Computed values

Crystal & System & Functional & Remark & Result \\
\hline
In$_{2}$O$_{3}$ in the Ia-3 structure with 1.56% substitution of In by Sb (4.8×10²⁰ cm⁻³) & r2SCAN cell dimensions of the dopant-free crystal, periodic neutral dopants on 6-coordinate sites with O ligands, spin-orbit effects excluded & TASK on r2SCAN geometries & not checked against measurements & Fermi level position above the conduction band edge of the undoped host in the rigid-band approximation (RBA) at the same electron count 1.110 eV; density of states at the Fermi energy for a rigid-band model of the pristine host with equal electron density 1.6e+21 per eV per cm³ \\
MgZnO$_{2}$ (Pmc2₁) with 1.56% Cl on the O site, 6.6×10²⁰ Cl atoms/cm³ & ordered alloy, periodic array of neutral dopants, site beside 2 Mg and 2 Zn, at the undoped r2SCAN lattice, site symmetry m, no spin-orbit coupling & r²SCAN & not checked against measurements; another form is close in energy, and other methods may prefer it & electron Fermi energy (E$_{F}$ − E$_{c}$) with the donors replaced by host atoms and their electrons compensated by jellium 0.754 eV \\
hexagonal InN (P63mc) in which Te substitutes for 2.78% of the N (dopant concentration 8.9×10²⁰ cm⁻³) & neutral dopants in a periodic supercell, undoped r2SCAN lattice parameters, without SOC & HSE06 on r2SCAN geometries & not checked against measurements & Fermi level position above the conduction band edge of the undoped host in the rigid-band approximation (RBA) at the same electron count 1.563 eV; density of states at the Fermi energy for a rigid-band model of the pristine host with equal electron density 1.5e+21 per eV per cm³ \\
In2O3 (Ia-3) with Ce on 3.12% of the In sites (9.5×10²⁰ cm⁻³) & periodic array of neutral dopants, site beside 6 O, at the undoped r2SCAN lattice, site symmetry 2, no spin-orbit coupling & r²SCAN & not checked against measurements; another form is close in energy, and other methods may prefer it; dopant states pin the Fermi level, so the carrier count is an estimate & Fermi level position above the conduction band edge of the undoped host in the rigid-band approximation (RBA) at the same electron count 0.798 eV; density of states at the Fermi energy for a rigid-band model of the pristine host with equal electron density 1e+21 per eV per cm³ \\
Si3Ge (P-4m2) with P on 0.521% of the Si sites (1.9×10²⁰ cm⁻³) & ordered alloy, periodic array of neutral dopants, site beside 4 Si, at the undoped r2SCAN lattice, site symmetry -42m, no spin-orbit coupling & LAK on r2SCAN geometries & not checked against measurements; another form is close in energy, and other methods may prefer it & Fermi level position above the conduction band edge of the undoped host in the rigid-band approximation (RBA) at the same electron count 0.202 eV; density of states at the Fermi energy for a rigid-band model of the pristine host with equal electron density 2.4e+21 per eV per cm³ \\
AlP (F-43m) at 6.25% Se occupancy of the P site (1.5×10²¹ Se atoms per cm³) & neutral dopants in a periodic supercell, undoped r2SCAN lattice parameters, without SOC & LAK on r2SCAN geometries & not checked against measurements & Fermi level position above the conduction band edge of the undoped host in the rigid-band approximation (RBA) at the same electron count 0.477 eV; density of states at the Fermi energy for a rigid-band model of the pristine host with equal electron density 5.8e+21 per eV per cm³ \\
MgZnO$_{2}$ (Pmc2₁) with 6.25% Ta substitution for Mg (1.3×10²¹ cm⁻³) & ordered alloy, periodic array of neutral dopants, at the undoped r2SCAN lattice, site symmetry 1, no spin-orbit coupling & TASK on r2SCAN geometries & not checked against measurements; another form is close in energy, and other methods may prefer it & Fermi level position above the conduction band edge of the undoped host in the rigid-band approximation (RBA) at the same electron count 1.021 eV; density of states at the Fermi energy for a rigid-band model of the pristine host with equal electron density 2.3e+21 per eV per cm³ \\
In$_{2}$O$_{3}$ in the Ia-3 structure with 1.56% substitution of In by Zr (4.8×10²⁰ cm⁻³) & ordered neutral dopants, site CN = 6 (O neighbors), undoped-host lattice (r2SCAN), site sym. 2, w/o SOC & r²SCAN & not checked against measurements; another form is close in energy, and other methods may prefer it & electron Fermi energy (E$_{F}$ − E$_{c}$) with the donors replaced by host atoms and their electrons compensated by jellium 0.846 eV \\
InGaZnO4 (R3m) with B on 25% of the Zn sites (3.1×10²¹ cm⁻³) & crystal with Ga and Zn in separate layers, periodic array of neutral dopants, at the undoped r2SCAN lattice, site symmetry m, no spin-orbit coupling & TASK on r2SCAN geometries & not checked against measurements; the host is distorted throughout the cell; another form is close in energy, and other methods may prefer it & electron Fermi energy (E$_{F}$ − E$_{c}$) with the donors replaced by host atoms and their electrons compensated by jellium 1.933 eV \\
GaP (F-43m) with S replacing 1.56% of the P atoms (3.9×10²⁰ cm⁻³) & neutral dopants in a periodic supercell, undoped r2SCAN lattice parameters, without SOC & TASK on r2SCAN geometries & not checked against measurements & Fermi level position above the conduction band edge of the undoped host in the rigid-band approximation (RBA) at the same electron count 0.146 eV; density of states at the Fermi energy for a rigid-band model of the pristine host with equal electron density 4.2e+21 per eV per cm³ \\
cubic ZnS (F-43m) with Br/(Br+S) = 3.12% (8.0×10²⁰ cm⁻³) & neutral dopants in a periodic supercell, undoped r2SCAN lattice parameters, without SOC & r²SCAN & not checked against measurements; the sampled k-points may miss some valleys & electron Fermi energy (E$_{F}$ − E$_{c}$) with the donors replaced by host atoms and their electrons compensated by jellium 1.013 eV \\
GaP (F-43m) with Sn on 1.56% of the Ga sites (3.9×10²⁰ cm⁻³) & periodic array of neutral dopants, at the undoped r2SCAN lattice, no spin-orbit coupling & r²SCAN & not checked against measurements; the sampled k-points may miss some valleys & E$_{F}$ relative to the CB edge 0.135 eV \\
InSb (F-43m) with Se on 3.12% of the Sb sites (4.5×10²⁰ cm⁻³) & periodic array of neutral dopants, at the undoped r2SCAN+rVV10 lattice, no spin-orbit coupling & HSE06 on r2SCAN geometries & not checked against measurements & Fermi level position above the conduction band edge of the undoped host in the rigid-band approximation (RBA) at the same electron count 0.979 eV; density of states at the Fermi energy for a rigid-band model of the pristine host with equal electron density 2.5e+21 per eV per cm³ \\
MgZnO$_{2}$ (Pmc2₁) with 12.5% Si substitution for Mg (2.6×10²¹ cm⁻³) & non-SOC calculation, ordered alloy host at its undoped r2SCAN lattice constants, periodic neutral impurity array & r²SCAN & not checked against measurements & Fermi level position above the conduction band edge of the undoped host in the rigid-band approximation (RBA) at the same electron count 2.176 eV; density of states at the Fermi energy for a rigid-band model of the pristine host with equal electron density 5.3e+21 per eV per cm³ \\
GaSb (F-43m) with Si on 3.12% of the Ga sites (5.5×10²⁰ cm⁻³) & periodic array of neutral dopants, at the undoped r2SCAN+rVV10 lattice, no spin-orbit coupling & LAK on r2SCAN geometries & not checked against measurements & Fermi level position above the conduction band edge of the undoped host in the rigid-band approximation (RBA) at the same electron count 0.464 eV; density of states at the Fermi energy for a rigid-band model of the pristine host with equal electron density 3.2e+21 per eV per cm³ \\